First-principles data

## HfWSe5 (I4mm)
PET-OMat-S (machine-learned potential) results
ΔHf: -0.22 eV per atom